1. orthorhombic LaGeN2F (Cmcm), -1.6% uniaxial strain along [100]: GW (G0W0@r²SCAN) calculated electronic band gap 2.87 eV
2. tetragonal In2B2P3As (P-4m2): GGA-PBEsol elastic stiffness coefficient c33 173.6 GPa, elastic stiffness coefficient c44 20.87 GPa, Poisson's ratio from the Hill-averaged bulk and shear moduli 0.369, Vickers hardness (empirical model) 4.155 GPa, polycrystalline longitudinal elastic wave velocity v_l 5.243 km/s, transverse acoustic velocity v_T in polycrystalline form 2.388 km/s
3. triclinic Cd6S2Te3Se (P1): optB86b-vdW calculated minimum vertical band gap 0.474 eV
4. rhombohedral titanium selenide (Ti2Se3) (R-3c), +1% biaxial strain in the (0001) plane, other dimensions held: r²SCAN DOS within ~0.2 eV of E_F 0.524 states/eV per atom, E_strain 1.415 meV atom⁻¹, mean biaxial stress (tension positive) 1.374 GPa
5. monoclinic Cd6Te5Se (Cm): GGA-PBEsol atomic volume 33.1 Å³ per atom
6. Li2ClI (I-42d), -3% biaxial strain in the (001) plane: GGA-PBEsol atomic volume 24.9 Å³ per atom
7. tetragonal intermetallic Hf2Sn (I4/mcm): LDA lowest zone-center optical phonon frequency (negative if imaginary) 34.99 1/cm
8. trigonal Cu4SSeTe2 (P3m1), +3% biaxial strain in the (10-10) plane, other dimensions held: HISS+SOC DOS within ~0.2 eV of E_F 0.602 states/eV per atom
9. monoclinic Cu4Fe2SiGeS8 (Pm): BEEF-vdW maximum spin magnetic moment on a single atom 3.242 μ_B
10. In4Sb3Bi (Amm2): SOGGA lowest zone-center optical phonon frequency (negative if imaginary) 27.22 1/cm
11. tetragonal intermetallic Mg2ZnNi (P4/mmm): r²SCAN (remark: doubtful) mean carrier speed at the Fermi energy 7.848 10⁵ m/s
12. K2SeCl4 (I4/mmm): LDA (VWN) (remark: doubtful) electron effective mass 0.80 m_e